* TiNbN2(001) surface (I41/amd, tetragonal), film thickness 6.4 Å: GGA-PBEsol (remark: doubtful) E_vac − E_F 2.87 eV